DFT results

MoP (P-6m2), -1.2% biaxial strain in the (0001) plane; PET-OMat-S (machine-learned potential); lowest optical-branch frequency at the BZ center (negative for an imaginary mode): 380.4 cm^-1
InLiCs₂Cl₆ (Fm3̄m); WC; lowest optical-branch frequency at the BZ center (negative for an imaginary mode): 48.47 cm^-1
CuIn2O4 (Fd-3m); DFT (PBE); lowest optical-branch frequency at the BZ center (negative for an imaginary mode): 73.47 cm^-1
PtCu2 (P-3m1); DFT (PBE); lowest optical-branch frequency at the BZ center (negative for an imaginary mode): 79.06 cm^-1
Ti₂NbHfSi₄ (Pmmm); PET-OMAD-S (machine-learned potential); lowest optical-branch frequency at the BZ center (negative for an imaginary mode): -54.26 cm^-1
GaSc₂N₃ (P3̄m1), -1.6% uniaxial strain along [11-20]; PET-MAD-S 1.6 (machine-learned potential); lowest optical-branch frequency at the BZ center (negative for an imaginary mode): 96.79 cm^-1
Co₃Fe (Pm3̄m); DFT (PBE); lowest optical-branch frequency at the BZ center (negative for an imaginary mode): 189.4 cm^-1
Pd4C (Pm-3m); DFT (PBE); lowest optical-branch frequency at the BZ center (negative for an imaginary mode): -162.5 cm^-1
WMoSe4 (Pmmn), -4.5% uniaxial strain along [001], other dimensions held; PET-OMAD-S+D3(BJ) (machine-learned potential); lowest optical-branch frequency at the BZ center (negative for an imaginary mode): 31.33 cm^-1
ordered In₀.₂₅Ga₀.₇₅Sb (R3m); DFT (PBE); lowest optical-branch frequency at the BZ center (negative for an imaginary mode): 30.13 cm^-1
Mg2ZnO3 (I4/mmm); DFT (PBEsol); lowest optical-branch frequency at the BZ center (negative for an imaginary mode): 159.7 cm^-1; mean electronic dielectric constant ε_∞: 3.841; directionally averaged long-wavelength refractive index: 1.960; refractive index difference n_e − n_o: -0.028
HfSeTe, isolated sheet, +4.8% biaxial strain in its plane; PET-OMAD-S (machine-learned potential); lowest optical-branch frequency at the BZ center (negative for an imaginary mode): 83.61 cm^-1
SrInH₃ (Pm3̄m); DFT (PBEsol); lowest optical-branch frequency at the BZ center (negative for an imaginary mode): -263.8 cm^-1
Hg3Zn3S5Se (P3m1); Stillinger-Weber (force field); lowest optical-branch frequency at the BZ center (negative for an imaginary mode): 29.23 cm^-1
MnSe (P63/mmc), +1% biaxial strain in the (10-10) plane; MACE-MPA-0 (machine-learned potential); lowest optical-branch frequency at the BZ center (negative for an imaginary mode): 104.1 cm^-1
ordered Ge₀.₇₅Si₀.₂₅ (C2/m), -3% biaxial strain in the (001) plane; GFN1-xTB (tight binding); lowest optical-branch frequency at the BZ center (negative for an imaginary mode): 44.59 cm^-1
fluorite-type LaH₂ (Fm3̄m), +1.5% uniaxial strain along [001], other dimensions held; DFT (PBEsol); lowest optical-branch frequency at the BZ center (negative for an imaginary mode): 821.5 cm^-1
Zn₄Cu₂AuPt (Pmmm); SevenNet-l3i5 (machine-learned potential); lowest optical-branch frequency at the BZ center (negative for an imaginary mode): 58.22 cm^-1
Sn₃PbBa₂O₉ (P4/mmm); MACE-MPA-0 (machine-learned potential); lowest optical-branch frequency at the BZ center (negative for an imaginary mode): -94.03 cm^-1
ordered Sc₀.₅Al₀.₅N (P3m1); DFT (PBEsol); lowest optical-branch frequency at the BZ center (negative for an imaginary mode): 207.2 cm^-1; mean electronic dielectric constant ε_∞: 5.936
NbMo2N3 (P-6m2); PET-MAD-S 1.6 (machine-learned potential); lowest optical-branch frequency at the BZ center (negative for an imaginary mode): 90.01 cm^-1
WSiC₂ (P6₃mc); MACE-MPA-0 (machine-learned potential); lowest optical-branch frequency at the BZ center (negative for an imaginary mode): 65.53 cm^-1
hexagonal-diamond Ge (P63/mmc), -2.25% uniaxial strain along [11-20], other dimensions held; Tersoff (force field); lowest optical-branch frequency at the BZ center (negative for an imaginary mode): 112.0 cm^-1
ordered GaSe₀.₅S₀.₅, isolated sheet, +4% biaxial strain in its plane; PBE+D3; lowest optical-branch frequency at the BZ center (negative for an imaginary mode): 63.24 cm^-1
ZnMnS₂ (P3̄m1); PET-OMat-S (machine-learned potential) (remark: not the ground state); lowest optical-branch frequency at the BZ center (negative for an imaginary mode): 55.00 cm^-1
BiSbTe₃, isolated sheet, +1% biaxial strain in its plane; DFT (PBEsol); lowest optical-branch frequency at the BZ center (negative for an imaginary mode): 41.71 cm^-1
ordered Sn₀.₁Si₀.₄Ge₀.₅ (I4̄m2), -3.6% biaxial strain in the (001) plane; GFN1-xTB (tight binding); lowest optical-branch frequency at the BZ center (negative for an imaginary mode): 31.09 cm^-1
ordered Sn₀.₁₂₅Si₀.₃₇₅Ge₀.₅ (P4̄3m); DFT (PBEsol); lowest optical-branch frequency at the BZ center (negative for an imaginary mode): 67.55 cm^-1
hcp Mg (P63/mmc); DFT (PBEsol); lowest optical-branch frequency at the BZ center (negative for an imaginary mode): 128.7 cm^-1
ordered Ge₀.₅Si₀.₅O₂ (Cmmm); DFT (PBE); lowest optical-branch frequency at the BZ center (negative for an imaginary mode): 184.8 cm^-1; mean electronic dielectric constant ε_∞: 3.941; directionally averaged long-wavelength refractive index: 1.985
InBiPBr, sheet; DFT-LDA; lowest optical-branch frequency at the BZ center (negative for an imaginary mode): 62.58 cm^-1
Ni₄CoSi₁₀ (R3̄m); GFN1-xTB (tight binding); lowest optical-branch frequency at the BZ center (negative for an imaginary mode): -29.32 cm^-1